Simulation summary

nickel incorporated at one Si lattice site 4.1 Å beneath the NbSi$_2$(10-12) surface (Si-terminated)
functional: rev-vdW-DF2
Ni z-coordinate relative to the top atoms of the clean slab (positive towards vacuum): -4.06 Å
off-site displacement of Ni: 0.08 Å
shortest Ni–Si distance: 2.43 Å
shortest Ni–Nb distance: 2.64 Å
Bader charge on Ni: -0.44 e
maximum host-atom displacement Δr$_{max}$: 0.28 Å

Al$_3$Sc(111) slab with one Ni atom substituted at the Al site 4.9 Å below its Al/Sc-terminated surface
functional: rev-vdW-DF2
Ni z-coordinate relative to the top atoms of the clean slab (positive towards vacuum): -4.93 Å
off-site displacement of Ni: 0.06 Å
shortest Ni–Al distance: 2.75 Å
shortest Ni–Sc distance: 2.89 Å
Bader charge on Ni: -1.08 e
maximum host-atom displacement Δr$_{max}$: 0.15 Å

Ni in place of one Rh atom 4.3 Å below the Al/Rh-terminated RhAl(110) surface
functional: rev-vdW-DF2
Ni z-coordinate relative to the top atoms of the clean slab (positive towards vacuum): -4.34 Å
off-site displacement of Ni: 0.00 Å
shortest Ni–Al distance: 2.57 Å
shortest Ni–Rh distance: 2.93 Å
Bader charge on Ni: -1.02 e
maximum host-atom displacement Δr$_{max}$: 0.03 Å

Ni substituting for one Rh atom at a depth of 1.8 Å in Rh(100)
functional: rev-vdW-DF2
Ni z-coordinate relative to the top atoms of the clean slab (positive towards vacuum): -1.88 Å
off-site displacement of Ni: 0.05 Å
shortest Ni–Rh distance: 2.61 Å
Bader charge on Ni: 0.21 e
maximum host-atom displacement Δr$_{max}$: 0.06 Å

Ni substituting for one Ru atom at a depth of 4.2 Å in Ru(0001)
functional: rev-vdW-DF2
Ni z-coordinate relative to the top atoms of the clean slab (positive towards vacuum): -4.22 Å
off-site displacement of Ni: 0.03 Å
shortest Ni–Ru distance: 2.64 Å
Bader charge on Ni: 0.00 e
maximum host-atom displacement Δr$_{max}$: 0.03 Å

Co/Si-terminated CoSi(100) with one Si atom 3.0 Å below the surface replaced by Ni
functional: rev-vdW-DF2
Ni z-coordinate relative to the top atoms of the clean slab (positive towards vacuum): -2.99 Å
off-site displacement of Ni: 0.02 Å
shortest Ni–Co distance: 2.41 Å
shortest Ni–Si distance: 2.57 Å
Bader charge on Ni: -0.09 e
maximum host-atom displacement Δr$_{max}$: 0.18 Å

Ni in place of one Si atom 2.1 Å below the Ru/Si-terminated CsCl-type RuSi(110) surface
functional: rev-vdW-DF2
Ni z-coordinate relative to the top atoms of the clean slab (positive towards vacuum): -2.14 Å
off-site displacement of Ni: 0.04 Å
shortest Ni–Ru distance: 2.47 Å
shortest Ni–Si distance: 2.88 Å
Bader charge on Ni: 0.11 e
maximum host-atom displacement Δr$_{max}$: 0.11 Å

Ni in place of one Co atom 4.0 Å below the ferromagnetic Co(0001) surface
functional: rev-vdW-DF2
Ni z-coordinate relative to the top atoms of the clean slab (positive towards vacuum): -3.95 Å
off-site displacement of Ni: 0.01 Å
shortest Ni–Co distance: 2.45 Å
Bader charge on Ni: -0.13 e
change in the slab's magnetic moment: -0.9 μB
maximum host-atom displacement Δr$_{max}$: 0.01 Å

Ni substituting for one Ta atom at a depth of 3.3 Å in Si-terminated TaSi$_2$(10-12)
functional: rev-vdW-DF2
Ni z-coordinate relative to the top atoms of the clean slab (positive towards vacuum): -3.58 Å
off-site displacement of Ni: 0.32 Å
shortest Ni–Si distance: 2.42 Å
Bader charge on Ni: -0.24 e
maximum host-atom displacement Δr$_{max}$: 0.44 Å

Ni substituting for one Cu atom at a depth of 2.1 Å in Cu(111)
functional: rev-vdW-DF2
Ni z-coordinate relative to the top atoms of the clean slab (positive towards vacuum): -2.06 Å
off-site displacement of Ni: 0.00 Å
shortest Ni–Cu distance: 2.51 Å
Bader charge on Ni: -0.07 e
maximum host-atom displacement Δr$_{max}$: 0.03 Å